DFT results

Crystal & Symmetry & System & Theory & Remark & Result \\
\hline
TiV3 & Cmcm & - & MVS & - & mean density of states in a window of roughly ±0.2 eV centred on E_F 1.476 states/eV per atom \\
Ni₆CoGe₄ & P3m1, trigonal & V_Ge[0] (next to 8 Ni), 33-atom cell & r2SCAN+rVV10 & - & mean density of states in a window of roughly ±0.4 eV centred on E_F 0.622 states/eV per atom \\
Ni₂HfSi₂ & I4/mmm, tetragonal & Bi_Ni, 1 in 10 & r2SCAN+rVV10 & - & substitution energy E_sub 6.02 eV \\
K₂N₂O₅ & P1, triclinic & V_K[0] (6-fold site), 54-atom cell, from the pure elements & LDA & doubtful: it includes the strain energy of another functional's geometry & ΔE_f 4.38 eV \\
PdPtBa₄Br₂ & P2/m, monoclinic & - & r²SCAN & - & lattice parameter along the a axis 7.854 angstrom; b lattice parameter 4.532 angstrom; c 8.649 angstrom \\
(001) CuBa₂P₂O₈ surface & C2/m, monoclinic & 6.6 Å film & HISS & not the ground state & electron affinity (EA) 2.64 eV \\
famatinite Cu₃SbS₄ & I4̄2m, tetragonal & Ge_S, 1 in 16 & LDA & doubtful: it includes the strain energy of another functional's geometry & substitution energy E_sub 1.48 eV \\
Sn₂Pt₃ & Cmcm, orthorhombic & In_Sn (7-fold site), 1 in 12 & rev-vdW-DF2 & - & mean density of states in a window of roughly ±0.4 eV centred on E_F 0.401 states/eV per atom \\
RuNa₂F₆ & P3̄1m, trigonal & Ru_Na[0], 27-atom cell & HSE06 & - & mean density of states in a window of roughly ±0.4 eV centred on E_F 0.154 states/eV per atom; spin polarization P close to the Fermi level -100 %; total spin moment per cell 5 Bohr magnetons; maximum local spin moment 1.026 Bohr magnetons \\
Zr₄CN₃ & P4/mmm, tetragonal & - & rVV10 & - & theoretical VBM–CBM gap 0.00 eV \\
Ti₈Sr₅Ba₃O₂₄ & P4/mmm, tetragonal & Ti_Sr[0] (site 2 of 4), 40-atom cell & r²SCAN & doubtful: the cell's symmetry or starting geometry may have kept it from a lower structure & average outward breathing displacement of the defect's nearest neighbours -0.043 angstrom; largest displacement magnitude among host-lattice atoms 0.209 angstrom \\
Sn6Ge5Si & P3m1 & Ga substituting for Ge (site 2 of 5), 1 in 15 & HSE06 & - & mean density of states in a window of roughly ±0.4 eV centred on E_F 0.076 states/eV per atom \\
ScHf2TaC4 & P2/m & neutral Sc-on-Ta antisite, 32-atom cell, from the pure elements & LDA & doubtful: it includes the strain energy of another functional's geometry & ΔE_f 1.14 eV \\
AlCdSbTe & R3m, rhombohedral & Ag_Cd, 1 in 7 & r²SCAN & - & lattice parameter along the a axis 4.447 angstrom; c 22.24 angstrom; average distance from the dopant site to its 4 nearest neighbors 2.753 angstrom; ΔV/V (per-atom volumes) -0.775 % \\
Al₂In₂NAs₃ & Amm2, orthorhombic & V_Al[0], 32-atom cell & r²SCAN & - & largest displacement magnitude among host-lattice atoms 0.511 angstrom \\
(100) ordered RbCl₀.₂I₀.₈ surface & Immm, orthorhombic & 10.0 Å film & PBEsol & - & electron affinity (EA) 1.80 eV \\